Relaxed structures from a DFT study of N on B's site next to O on N's site in BN (P63/mmc); at the measured lattice

They can include metastable forms, forms that only their symmetry keeps from distorting, and reference structures, such as a clean host or a free molecule. Many lattices were held, and may come from another functional. Learned potentials proposed many of the starting structures, and made any amorphous part.

A supercell with the defect (47 B, 48 N and 1 O atoms, charge +1), relaxed in r2SCAN:
96
Lattice="7.512 0 6.661 -7.512 0 6.661 0 -8.6741 -6.661" pbc="T T T"
N 1.272 -7.825 -4.792
N 0.173 -7.14 -4.525
B -3.759 -7.943 -1.669
B 3.753 -7.942 -1.694
N -2.506 -7.22 -1.654
N 2.5 -7.219 -1.659
B -2.508 -5.775 -1.655
B 2.501 -5.773 -1.651
N -1.255 -5.052 -1.651
B 1.249 -3.604 -1.657
N -0.003 -2.883 -1.677
B -1.255 -7.942 -1.628
B 1.248 -7.942 -1.616
N -0.002 -7.218 -1.585
B -0.004 -5.774 -1.611
N 1.249 -5.05 -1.639
O 6.023 -8.069 1.022
B 4.946 -7.293 1.41
B -1.338 -0.715 1.407
N 3.704 -7.967 1.586
N -3.741 -7.942 1.65
B -2.48 -7.219 1.646
N -2.472 -5.771 1.639
N 5.035 -5.848 1.616
B -3.698 -5.034 1.641
B -1.225 -5.04 1.648
N -3.747 -3.606 1.646
N -1.243 -3.588 1.636
B -2.504 -2.886 1.635
B -0.007 -2.845 1.645
N -2.543 -1.455 1.584
N -0.039 -1.364 1.607
N -1.251 -7.957 1.664
N 1.231 -7.959 1.679
B -4.933 -7.171 1.678
B -0.004 -7.224 1.671
B 2.472 -7.229 1.655
N -4.947 -5.756 1.651
N 0.012 -5.772 1.665
N 2.504 -5.779 1.657
B 3.765 -5.079 1.659
B -6.172 -5.044 1.683
B 1.256 -5.039 1.669
N 1.244 -3.58 1.679
N 3.754 -3.624 1.694
B 2.497 -2.873 1.7
N 2.472 -1.401 1.736
B 6.263 -5.127 1.77
B 1.211 -0.683 1.765
B -1.256 -7.942 4.944
N -2.509 -7.218 4.938
B 1.247 -7.942 4.966
N -0.003 -7.219 4.954
N 2.501 -7.219 4.989
B -2.508 -5.773 4.963
B -0.005 -5.775 4.968
B 2.5 -5.774 4.987
N -3.76 -5.05 4.986
N -1.255 -5.051 4.977
N 1.249 -5.051 4.993
N 3.753 -5.051 4.992
B -3.76 -3.604 4.992
B -1.256 -3.605 4.989
B 1.248 -3.605 4.995
B 3.752 -3.605 4.986
B 6.256 -3.605 4.99
N -5.011 -2.882 4.995
N -2.507 -2.882 4.992
N -0.003 -2.882 4.999
N 2.501 -2.882 4.992
N 5.005 -2.883 4.974
B -5.012 -1.436 4.986
B -2.508 -1.436 4.996
B -0.006 -1.436 5.012
B 2.501 -1.437 4.994
B 5.005 -1.437 4.954
N -3.759 -0.714 4.991
N -1.255 -0.713 5.01
N 1.248 -0.713 5.013
N 3.753 -0.714 4.969
N 1.26 -3.628 8.319
B 2.509 -2.893 8.307
N -0.018 -1.471 8.347
N 2.477 -1.458 8.308
B -1.261 -0.733 8.343
B 1.229 -0.733 8.332
B 3.713 -0.737 8.255
N -1.24 -3.679 8.401
B -2.501 -2.919 8.367
B -0.002 -2.915 8.364
N -2.514 -1.464 8.353
B -3.757 -0.72 8.36
N 0.117 -5.845 8.532
B -0.004 -1.436 11.621
N -1.255 -0.715 11.597
N 1.249 -0.713 11.636

A supercell with the defect (47 B, 48 N and 1 O atoms, charge +1), relaxed in HSE06:
96
Lattice="7.512 0 6.661 -7.512 0 6.661 0 -8.6741 -6.661" pbc="T T T"
N 1.276 -7.817 -4.805
N 0.193 -7.128 -4.556
B -3.76 -7.944 -1.669
B 3.751 -7.943 -1.69
N -2.508 -7.221 -1.656
N 2.499 -7.22 -1.66
B -2.51 -5.776 -1.658
B 2.5 -5.774 -1.651
N -1.256 -5.053 -1.654
B 1.248 -3.605 -1.658
N -0.004 -2.884 -1.676
B -1.257 -7.943 -1.633
B 1.247 -7.943 -1.622
N -0.003 -7.219 -1.598
B -0.005 -5.775 -1.617
N 1.248 -5.051 -1.643
O 6.013 -8.074 1.045
B 4.941 -7.295 1.419
B -1.343 -0.716 1.416
N 3.699 -7.968 1.594
B -2.476 -7.218 1.648
N -2.469 -5.77 1.642
N 5.035 -5.847 1.617
B -3.694 -5.032 1.642
B -1.223 -5.038 1.649
N -3.745 -3.606 1.648
N -1.241 -3.587 1.638
B -2.503 -2.887 1.638
B -0.006 -2.843 1.644
N -2.546 -1.457 1.592
N -0.039 -1.363 1.607
N -1.249 -7.957 1.665
N 1.23 -7.959 1.678
N -3.737 -7.941 1.652
B -4.925 -7.167 1.676
B -0.003 -7.223 1.671
B 2.47 -7.228 1.657
N -4.942 -5.754 1.65
N 0.014 -5.771 1.664
N 2.504 -5.778 1.657
B 3.765 -5.078 1.659
B -6.165 -5.04 1.68
B 1.257 -5.038 1.668
N 1.245 -3.578 1.677
N 3.755 -3.623 1.692
B 2.497 -2.871 1.697
N 2.472 -1.399 1.731
B 6.265 -5.128 1.764
B 1.211 -0.68 1.758
N -2.51 -7.219 4.947
B -1.257 -7.943 4.953
B 1.245 -7.943 4.968
N -0.004 -7.22 4.959
N 2.499 -7.22 4.991
B -2.509 -5.774 4.968
B -0.006 -5.776 4.97
B 2.499 -5.775 4.987
N -3.761 -5.051 4.988
N -1.256 -5.052 4.98
N 1.248 -5.052 4.994
N 3.752 -5.052 4.992
B -3.761 -3.605 4.993
B -1.258 -3.606 4.989
B 1.247 -3.605 4.994
B 3.751 -3.606 4.986
B 6.255 -3.606 4.99
N -5.012 -2.883 4.996
N -2.508 -2.883 4.993
N -0.004 -2.883 4.998
N 2.5 -2.883 4.991
N 5.004 -2.884 4.975
B -5.013 -1.437 4.987
B -2.509 -1.437 4.996
B -0.007 -1.437 5.008
B 2.499 -1.438 4.992
B 5.003 -1.438 4.959
N -3.76 -0.715 4.992
N -1.256 -0.714 5.008
N 1.247 -0.714 5.008
N 3.752 -0.715 4.971
N 1.262 -3.626 8.319
B 2.51 -2.892 8.309
N -0.018 -1.472 8.346
N 2.476 -1.458 8.31
B -1.26 -0.733 8.343
B 1.228 -0.733 8.331
B 3.712 -0.737 8.261
N -1.239 -3.68 8.397
B -2.5 -2.919 8.365
B -0.002 -2.916 8.362
N -2.513 -1.464 8.352
B -3.756 -0.719 8.359
N 0.126 -5.846 8.519
B -0.005 -1.437 11.626
N -1.256 -0.716 11.605
N 1.248 -0.714 11.638

A supercell with the defect (47 B, 48 N and 1 O atoms, charge +1), relaxed in PBEsol:
96
Lattice="7.512 0 6.661 -7.512 0 6.661 0 -8.6741 -6.661" pbc="T T T"
N 1.268 -7.827 -4.773
N 0.164 -7.145 -4.506
B -3.763 -7.944 -1.667
B 3.749 -7.943 -1.692
N 2.497 -7.22 -1.652
B -2.512 -5.776 -1.651
B 1.245 -3.605 -1.658
N -0.006 -2.883 -1.681
B -1.259 -7.943 -1.618
B 1.244 -7.942 -1.607
N -2.51 -7.221 -1.646
N -0.005 -7.219 -1.577
B -0.007 -5.774 -1.604
B 2.498 -5.773 -1.646
N -1.258 -5.052 -1.646
N 1.245 -5.051 -1.635
O 6.044 -8.059 1.013
B 4.955 -7.288 1.395
B -1.328 -0.712 1.39
N 3.71 -7.965 1.563
B -2.479 -7.219 1.65
B 2.477 -7.227 1.642
N -2.47 -5.772 1.636
N 5.04 -5.845 1.616
B -3.698 -5.035 1.637
B -1.222 -5.039 1.64
N -3.744 -3.606 1.633
N -1.239 -3.588 1.621
B -2.5 -2.885 1.615
B -0.003 -2.843 1.638
N -2.537 -1.452 1.556
N -0.033 -1.363 1.603
N -1.248 -7.957 1.668
N 1.236 -7.958 1.673
N -3.74 -7.944 1.661
B -4.937 -7.175 1.69
B -0.001 -7.223 1.669
N -4.948 -5.758 1.657
N 0.016 -5.771 1.661
N 2.508 -5.778 1.65
B 3.771 -5.079 1.66
B -6.176 -5.048 1.692
B 1.26 -5.038 1.666
N 1.248 -3.579 1.681
N 3.758 -3.623 1.705
B 2.501 -2.872 1.71
B 6.271 -5.128 1.785
N 2.474 -1.401 1.753
B 1.215 -0.679 1.779
B -1.259 -7.942 4.938
N -2.512 -7.218 4.937
N -0.007 -7.219 4.942
B 1.243 -7.943 4.955
N 2.497 -7.22 4.984
B -2.511 -5.774 4.961
B -0.008 -5.775 4.959
B 2.497 -5.775 4.983
N -3.763 -5.051 4.986
N -1.258 -5.051 4.97
N 1.245 -5.051 4.986
N 3.75 -5.052 4.992
B -3.763 -3.604 4.992
B -1.26 -3.605 4.987
B 1.244 -3.605 4.992
B 3.749 -3.606 4.985
B 6.253 -3.606 4.989
N -5.014 -2.882 4.993
N -2.51 -2.882 4.993
N -0.007 -2.882 5
N 2.498 -2.883 4.991
N 5.002 -2.883 4.972
B -5.015 -1.437 4.981
B -2.511 -1.437 5.001
B -0.009 -1.437 5.018
B 2.497 -1.438 4.996
B 5.001 -1.438 4.953
N -3.762 -0.714 4.992
N -1.259 -0.713 5.021
N 1.245 -0.714 5.02
N 3.749 -0.714 4.97
B 3.719 -0.735 8.229
N 1.261 -3.628 8.321
B 2.511 -2.894 8.298
N 2.481 -1.457 8.292
B 1.233 -0.732 8.326
N -1.237 -3.679 8.418
B -2.496 -2.919 8.383
B 0 -2.914 8.374
N -2.511 -1.464 8.368
N -0.014 -1.47 8.353
B -3.754 -0.72 8.377
B -1.258 -0.733 8.352
N 0.115 -5.848 8.55
B -0.007 -1.437 11.614
N -1.258 -0.716 11.592
N 1.246 -0.714 11.626

A supercell with the defect (47 B, 48 N and 1 O atoms, charge +1), relaxed in RPBE:
96
Lattice="7.512 0 6.661 -7.512 0 6.661 0 -8.6741 -6.661" pbc="T T T"
N 1.268 -7.83 -4.783
N 0.158 -7.148 -4.503
B -3.76 -7.944 -1.671
B 3.752 -7.942 -1.704
N -2.507 -7.221 -1.656
N 2.5 -7.22 -1.653
B -2.509 -5.776 -1.654
B 1.248 -3.605 -1.651
N -0.004 -2.883 -1.677
B -1.256 -7.943 -1.623
B 1.247 -7.943 -1.604
N -0.003 -7.219 -1.568
B -0.004 -5.774 -1.597
B 2.5 -5.773 -1.644
N -1.255 -5.052 -1.644
N 1.248 -5.051 -1.626
O 6.039 -8.061 0.997
B 4.952 -7.29 1.403
B -1.332 -0.711 1.401
N 3.71 -7.965 1.592
N -3.743 -7.944 1.637
B -2.481 -7.219 1.636
N -4.951 -5.758 1.639
N -2.473 -5.772 1.631
N 5.037 -5.846 1.615
B -3.7 -5.035 1.633
B -1.225 -5.039 1.646
N -3.746 -3.605 1.646
N -1.241 -3.588 1.636
B -2.502 -2.885 1.637
B -0.006 -2.843 1.647
N -2.538 -1.45 1.588
N -0.037 -1.363 1.607
N -1.251 -7.957 1.658
N 1.234 -7.958 1.687
B -4.939 -7.175 1.671
B -0.003 -7.223 1.673
B 2.476 -7.227 1.662
N 0.013 -5.771 1.668
N 2.506 -5.778 1.662
B 3.768 -5.079 1.661
B -6.179 -5.048 1.68
B 1.258 -5.038 1.675
N 1.245 -3.579 1.685
N 3.755 -3.623 1.696
B 2.499 -2.873 1.703
N 2.473 -1.402 1.739
B 6.267 -5.126 1.776
B 1.213 -0.681 1.771
B -1.257 -7.943 4.925
N -2.51 -7.218 4.917
N -0.004 -7.219 4.944
B 5.004 -1.438 4.941
B 1.246 -7.942 4.963
N 2.5 -7.22 4.99
B -2.509 -5.774 4.955
B -0.005 -5.775 4.967
B 2.499 -5.775 4.989
N -3.76 -5.051 4.985
N -1.256 -5.051 4.975
N 1.248 -5.051 4.998
N 3.753 -5.052 4.993
B -3.76 -3.604 4.994
B -1.257 -3.606 4.991
B 1.247 -3.605 5
B 3.752 -3.606 4.985
B 6.255 -3.606 4.99
N -5.012 -2.882 4.999
N -2.508 -2.882 4.992
N -0.004 -2.882 5.005
N 2.5 -2.883 4.995
N 5.004 -2.883 4.969
B -5.013 -1.437 4.986
B -2.508 -1.437 4.995
B -0.006 -1.437 5.017
B 2.5 -1.437 4.995
N -3.76 -0.714 4.989
N -1.256 -0.713 5.011
N 1.248 -0.714 5.022
N 3.752 -0.714 4.959
N 1.258 -3.628 8.314
B 2.508 -2.893 8.307
N -2.513 -1.464 8.346
N -0.016 -1.47 8.347
N 2.479 -1.457 8.313
B -1.26 -0.732 8.339
B 1.231 -0.732 8.336
B 3.717 -0.735 8.259
N -1.24 -3.678 8.405
B -2.499 -2.919 8.366
B -0.002 -2.914 8.364
B -3.757 -0.72 8.356
N 0.11 -5.845 8.543
B -0.005 -1.437 11.614
N -1.256 -0.716 11.576
N 1.248 -0.714 11.634
